{"formula": "WMo3N4", "sg": "P-3m1", "case": "neutral N vacancy (next to 6 Mo), 32-atom cell", "xc": "DFT (PBE)", "mean outward shift of the defect site's first shell of neighbours [Å]": -0.007, "largest shift of a host atom [Å]": 0.074}
{"formula": "InGaAl8As10", "sg": "P1", "case": "neutral vacancy on the Al sublattice (site 3 of 8), 40 atoms per supercell", "xc": "DFT (PBE)", "mean outward shift of the defect site's first shell of neighbours [Å]": -0.129, "largest shift of a host atom [Å]": 0.224}
{"formula": "NaZnAs", "sg": "P4/nmm", "case": "neutral vacancy on the Na sublattice, 24 atoms per supercell", "xc": "DFT (r2SCAN)", "mean outward shift of the defect site's first shell of neighbours [Å]": -0.045, "largest shift of a host atom [Å]": 0.100}
{"formula": "SnPtSSe3", "sg": "Pm", "case": "neutral antisite Pt on the Se sublattice (site 3 of 6), 24 atoms per supercell", "xc": "rev-vdW-DF2", "remark": "doubtful: the reference from which the result counts may be unsound", "mean outward shift of the defect site's first shell of neighbours [Å]": -0.177}